r²SCAN+rVV10 gives TiAl-terminated antiperovskite-structured Ti$_{3}$AlN(001) covered by Pt(001) a vertical distance across the interface of 1.79 angstrom.
r²SCAN+rVV10 gives Cmce Ga(001) on Cmc21 Ca3Ti2O7(100) (remark: this method failed a lab check: work of separation) a work per unit area to separate the interface into two free surfaces of 0.90 J m-2.